| compound | symmetry | functional | enthalpy of formation [eV atom⁻¹] |
|---|---|---|---|
| tetragonal ZrCO4 | I4_1/amd, #141 | vdW-DF | -2.33 |